Computed values

With r2SCAN+rVV10, we obtain for CH3NH3SnI3 in R3m a net magnetization of 0.00 μB/atom.